Computed values

the isolated neutral O–O diatomic system (lowest-lying state found, measured from the free-atom dissociation limit) was studied in scalar-relativistic CCSD(T) (remark: not checked against measurements; less sure, as one determinant describes the pair poorly), where its interaction energy (0.3 Å apart) equals 687.3 eV, its interaction energy (0.35 Å apart) equals 479.9 eV, its interaction energy (0.4 Å apart) equals 335.0 eV, its interaction energy (0.45 Å apart) equals 233.7 eV and its interaction energy (0.5 Å apart) equals 163.3 eV.
Within r2SCAN, La in place of Si in the a-SiO2 stack between TiN(001) electrodes, with an added 1.7 O/nm² (interface #1, 2.9 Å from the electrode's outermost atomic layer, first shell of 1 N and 3 O, 8.6×10¹³/cm²) (remark: one site in one model; the defect moves or rebonds away from this site; another form of the defect shifts it differently; only its sign was checked against measurements) is found to have a shift of the electron barrier (positive if the effective work function rises) of -0.33 eV.
Within HSE06, Ga on Si's site in 3C-SiC in F-43m is found to have a distance from the Ga atom to its nearest neighbour, C (charge 0) of 1.98 Å and a displacement of the Ga atom from the lattice site (charge 0) of 0.04 Å.
Within ωB97M-V//ωB97X-D3(BJ), the vapor-phase oxidative insertion of the acetylacetonate complex Ir(acac) into SiH2Cl2 yielding Ir(SiH2Cl)(acac)Cl (acac: acetylacetonate) (remark: this method missed its lab check on activation energies) is found to have an activation enthalpy at 298 K (from separated reactants, singlet path) of -92.7 kJ/mol.
An O atom (bonded to 1 In, 1 Ga and 1 Zn; 3.19 Å from the defect) at interstitial H (charge -1; as a hydroxyl; nearest metals Ga at 2.4 Å, Zn at 2.7 Å, In at 2.7 Å, Ga at 2.9 Å and Ga at 3.0 Å) in amorphous form of InGaZnO4 was studied in LAK on r²SCAN geometries (remark: such values missed their lab check; a learned potential made the glass; metals trap two of the electrons, and in HSE06 such forms are almost never as stable as charge +1; includes a lasting rearrangement of the glass; the sign means little, as η is near 1), where its quadrupole coupling C_Q of ¹⁷O equals 4.19 MHz.
polar orthorhombic (Pca21) Hf0.5Zr0.5O2 ((111) film at -3% biaxial strain, one quasi-random Hf16Zr16O64 cell, uniform polarization reversal with the polar and spacer layers swapping roles) was studied in r²SCAN+rVV10 (remark: not checked against measurements), where its switching barrier equals 32.5 meV per formula unit, its spontaneous polarization (half the charge switched along c) equals 59.3 μC/cm² and its spontaneous polarization (normal to the film) equals 35.8 μC/cm².
the reaction MoCl5* → MoCl4* + Cl* on Si-terminated hexagonal MoSi2(10-11) was studied in RPBE//rev-vdW-DF2 (remark: this method puts whole depositions too far uphill; the surface itself rearranges), where its reaction energy (each species adsorbed separately) equals -0.67 eV.
a substrate-free ZrO2 film 3 cation layers thick, cut parallel to the (101) plane of the tetragonal P42/nmc crystal (4 adsorbed H2O per face per 45 Å² surface unit cell, indices based on a 3.6 × 3.6 × 5.2 Å unit cell) was studied in LDA on r²SCAN+rVV10 geometries (remark: not checked against measurements), where its energy relative to the bulk monoclinic (P21/c) phase and free H2O at 0 K equals -255.2 meV per cation and its energy of the crystal that it was cut from relative to the bulk monoclinic (P21/c) phase equals 54.7 meV per cation.
Within HSE06 on r²SCAN geometries, a Ga atom (bonded to 5 O; 3.69 Å from the defect) at an O vacancy holding one H (charge +1; as H on metal; the missing O was bonded to 1 In, 1 Ga and 1 Zn; nearest metals Zn at 1.7 Å, Ga at 2.0 Å, In at 2.6 Å, Ga at 3.1 Å and Ga at 3.2 Å) in amorphous InGaZnO_x (In/Ga/Zn molar ratio 1/3/2) (remark: such values missed their lab check; a learned potential made the glass) is found to have a quadrupole coupling C_Q of ⁷¹Ga of -29.9 MHz.
Within transition-state theory on r²SCAN+rVV10, the reaction O-H* + HfCl4 → O-HfCl3* + HCl at a full inhibitor layer of (dimethylamino)trimethylsilane (bound by SiMe3(NMe2) + H* → SiC3H9* + C2H7N; 2.5 per nm²) on a-HfO2 (6.7 OH/nm²) (cell footprint 1.19 nm², gas pressure set to 10 Pa) (remark: not checked against measurements; one patch of a glass that a learned potential made; with estimated vibrations) is found to have a log10 of the net rate per site in s⁻¹, ignoring competing reactions (150 °C) of 1.3, a log10 of the net rate per site in s⁻¹, ignoring competing reactions (250 °C) of 1.1 and a log10 of the net rate per site in s⁻¹, ignoring competing reactions (350 °C) of 0.6.
the CCl2CCl + H⁺ + 2e⁻ channel in the electron ionization of gas-phase C2HCl3 (parent molecule: trichloroethylene) was studied in PBE0-D3(BJ)//ωB97X-D3(BJ), where its thermochemical threshold energy at 0 K equals 18.17 eV.
the bond-breaking step that turns adsorbed CoHCl into adsorbed CoCl plus hydrogen adatom on Al/Co-terminated CoAl(110) was studied in RPBE//rev-vdW-DF2 (remark: this method puts whole depositions too far uphill; the program warned about an electronic state), where its reaction energy (each species adsorbed separately) equals -0.34 eV.
Within rev-vdW-DF2//r²SCAN+rVV10, the reaction 1/2 O2(g) → O(surface) on initially bare Ru(10-10), after adsorbing 4.4 O per nm² (0.92 nm² cell) (remark: r2SCAN+rVV10 missed its lab check; r2SCAN+rVV10's magnetism here may be an artefact) is found to have a mean reaction energy (from zero up to this coverage) of -2.93 eV and a mean reaction energy (from 2.2 per nm² up to this coverage) of -2.96 eV.
Within rev-vdW-DF2, CHC adlayer on the Si-terminated CoSi2 (111) facet (surface cell area 1.12 nm²) (remark: the surface itself rearranges; may be far too high, as forms that rebuild the surface were set aside) is found to have a work function (15.2 per nm²) of 3.30 eV and a mean Bader charge per adsorbate (15.2 per nm²) of -1.49 e.
anatase TiO2 with 1 B for Ti and 1 Ta for Ti in 8 formula units (lowest arrangement found, stress-free, space group P1, the ideal anatase cell's axes a ≤ b) was studied in PBEsol (remark: the same calculation in PBEsol on the r2SCAN+rVV10 structure missed its lab check), where its optical permittivity along a equals 5.79, its optical permittivity along b equals 6.15 and its optical permittivity along c equals 5.59.
An O atom (bonded to 2 In, 1 Ga and 1 Zn; 2.99 Å from the defect) at an O vacancy holding one H (charge -1; as H on metal; the missing O was bonded to 2 In and 2 Zn; nearest metals Zn at 2.0 Å, In at 2.3 Å, In at 2.4 Å, Ga at 2.5 Å and Zn at 2.6 Å) in amorphous In-Ga-Zn oxide (In:Ga:Zn = 3:1:1) was studied in r2SCAN (remark: such values missed their lab check; a learned potential made the glass; it may ionize in a larger cell; metals trap two of the electrons, and in HSE06 such forms are almost never as stable as charge +1), where its quadrupole coupling C_Q of ¹⁷O equals -1.79 MHz and its field-gradient asymmetry η equals 0.82.